Simulation summary

complex of one oxygen vacancy and 2 hydrogen atoms near the m-HfO2(001)/a-SiO2 interface, z = 5.9 Å into m-HfO2, with z = 0 at interface 1; r2SCAN (remark: one site in one model; a metastable level in HSE06; its depth differs with its charge; the same calculation in HSE06 missed its lab check); trap energy above the monoclinic HfO2 valence band, +2/+1 transition: 4.31 eV; trap energy above the monoclinic HfO2 valence band, +1/0 transition: 2.28 eV; trap energy above the monoclinic HfO2 valence band, 0/-1 transition: 4.57 eV; trap energy above the monoclinic HfO2 valence band, -1/-2 transition: 4.43 eV